DFT results

r²SCAN with semicore states predicts that an O atom (bonded to 2 Ga at 1.80 to 1.81 Å) in amorphous ternary oxide containing gallium and zinc in a mole ratio of 2 to 1 (defect-free, melt-quenched sample 3) (remark: such values missed their lab check; a learned potential made the glass) has a ¹⁷O NMR quadrupolar coupling parameter C_Q of -6.54 MHz.